compound	symmetry	system	functional	remark	result
cubic RuSe2	Pa-3	-	r²SCAN	-	polaron effective mass m_p* (holes) 1.6 m₀
Sr2AgAuP2	P-6m2	197Au Mössbauer spectrum	r²SCAN	-	Au Mössbauer ΔE_Q 5.60 mm/s; zz component of the Au electric-field-gradient tensor in its principal axis system 52.8 ×10²¹ V/m²; asymmetry parameter η of the Au EFG tensor 0.00
θ-Al2O3	C2/m	V on Al's site, site 4i at 0.34 0 0.18	r2SCAN with HSE06 band edges	further charges may be stable	double donor level (+2/+1) above E_v 1.00 eV; double donor level (+2/+1) below E_c 5.56 eV; donor level (+1/0) above E_v 2.58 eV; donor level (+1/0) below E_c 3.99 eV; acceptor level (0/-1) above E_v 4.83 eV; acceptor level (0/-1) below E_c 1.73 eV
Ag2PbAuCl6	P-1	-	r2SCAN+rVV10	-	zz component of the Au electric-field-gradient tensor in its principal axis system 3.75 ×10²¹ V/m²; asymmetry parameter η of the Au EFG tensor 1
monoclinic SrCr2O4	P2_1/m	-	r²SCAN	-	antiferromagnetic ordering temperature 69 K; mean-field critical temperature 167 K; Weiss temperature θ_W -164 K; magnon band width 32 meV; spin-wave velocity v_sw (maximum) 7.0 km s⁻¹; slowest magnon speed 1.9 km s⁻¹
triclinic BaIrO5	P-1	Ir-193 Moessbauer spectrometry	r²SCAN	-	Ir Mössbauer ΔE_Q 1.08 mm/s; zz component of the Ir electric-field-gradient tensor in its principal axis system 6.71 ×10²¹ V/m²; asymmetry parameter η of the Ir EFG tensor 0.53
tetragonal Cu2AuSbS4	I-42m	-	HSE06+SOC	-	intrinsic Seebeck coefficient at 300 K -368 μV K⁻¹; intrinsic Seebeck coefficient at 600 K -174 μV K⁻¹; intrinsic Seebeck coefficient at 900 K -96 μV K⁻¹
Co2Ni5Pt4	C2/m	-	r2SCAN+SOC	-	cobalt orbital moment m_orb for the [−0.30 0 1] spin direction 0.054 Bohr magnetons; cobalt orbital moment m_orb for the [0.53 0 1] spin direction 0.076 Bohr magnetons
monoclinic Cu2InGaTe2Se2	C2	-	r2SCAN+rVV10 and r2SCAN	-	polaron effective mass m_p* (holes) 0.39 m₀
tetragonal FeNiRh	I4mm	-	r2SCAN+SOC	-	magnetic anisotropy constant K 1.43 MJ/m³; magnetic anisotropy energy (MAE) 0.17 meV per magnetic atom; magnetocrystalline anisotropy field μ₀H_A 2.3 T
tetragonal CrCo2Pt9	P4/mmm	-	r²SCAN	-	partial DOS of Cr 3d states at E_F per eV and Cr atom 1.72; partial DOS of Co 3d states at E_F per eV and Co atom 0.68; partial DOS of Pt 5d states at E_F per eV and Pt atom 0.96
tetragonal RhAuAl2	P4/mmm	Au-197 Moessbauer spectrometry	r²SCAN	-	Au Mössbauer ΔE_Q 0.31 mm/s; zz component of the Au electric-field-gradient tensor in its principal axis system 2.97 ×10²¹ V/m²; asymmetry parameter η of the Au EFG tensor 0.00